Computed values

| crystal | symmetry | method | remark | mixing enthalpy with respect to R-3m TiCrN2 and R-3m TiVN2 [meV/atom] | ν (Hill average) | polycrystalline longitudinal elastic wave velocity vl [km/s] | polycrystalline shear wave velocity [km/s] | Debye temperature (elastic) [K] |
|---|---|---|---|---|---|---|---|---|
| Ti3VCr2N6 | C2/m | DFT (PBEsol) | doubtful | 18.98 | 0.264 | 9.245 | 5.236 | 838.9 |